Computed values

With r2SCAN+rVV10, we obtain for PtC$_8$H$_{12}$S$_4$ (P-1, #2) an elastic constant C$_{45}$ of -1.7 GPa, an elastic constant C$_{46}$ of -4.8 GPa and an elastic constant C$_{56}$ of 2.5 GPa.
With r2SCAN+U, we obtain for NiReF$_6$ (R-3, #148) an elastic constant C$_{11}$ of 64.1 GPa, an elastic constant C$_{12}$ of 2.3 GPa, an elastic constant C$_{13}$ of 34.1 GPa, an elastic constant C$_{33}$ of 89.2 GPa, an elastic constant C$_{44}$ of 48.4 GPa and an elastic constant C$_{14}$ of -22.4 GPa.